DFT results

LuPd4 (space group I4/m); r2SCAN meta-GGA; density of states within about 0.2 eV of the Fermi level: 0.405 states/eV per atom; shear modulus (Hill average): 46.73 GPa; Young's modulus (Hill average): 127.0 GPa; elastic constant C11: 213.7 GPa; elastic constant C12: 112.6 GPa; elastic constant C13: 128.3 GPa
Ti5Ni6Al (space group Immm), on the lattice of Ti5Ru6Al; HSE06 hybrid DFT; calculated band gap: 0.00 eV